Simulation summary

## copper dialuminide [I4/mcm, tetragonal], Mn-N pair (Mn on Cu's site and interstitial N), θ phase structure, 96-site supercell, 3.87 Å apart, sharing 1 host neighbour, N beside 4 Al
PBEsol on rescaled r2SCAN geometries results
remark: not checked against measurements; the functionals find different magnetic states; may not be converged with the k-mesh
binding energy (positive if they attract): 0.055 eV

## Ru [P63/mmc], Cl-F pair (Cl off-centre on a vacant Ru site and F off-centre on a vacant Ru site), 96-site supercell, 2.58 Å apart, on lattice sites 2.71 Å apart, sharing no host neighbours, Cl beside 4 Ru, F beside 3 Ru
PBEsol on rescaled r2SCAN geometries results
remark: the same calculation in r2SCAN missed its lab check on indium's pairs in Cu and Ag; may include binding to the vacancies beside the guests
binding energy (positive if they attract): 1.262 eV

## one Re atom on free-standing monolayer 1H-MoSe2 with O in place of one Se of the upper face
rev-vdW-DF2 on r2SCAN+rVV10 geometries results
remark: the same calculation in r2SCAN+rVV10 missed its lab check
binding energy (at its deepest site, against the free atom, positive if bound): 3.54 eV
energy relative to the free atom (at the transition state for passing through): -1.90 eV
energy relative to an adatom on the pristine sheet (at its deepest site): -2.14 eV
energy relative to an adatom on the pristine sheet (at the transition state for passing through): -0.50 eV

## aluminum [Fm-3m, cubic], Cu-F pair (Cu on Al's site and F off-centre on a vacant Al site), 108-site supercell
PBEsol on rescaled r2SCAN geometries results
remark: the same calculation in r2SCAN missed its lab check on indium's pairs in Cu and Ag; may include binding to the vacancy beside F; may not be converged with the k-mesh
binding energy (of the most stable configuration found, positive if they attract): 0.053 eV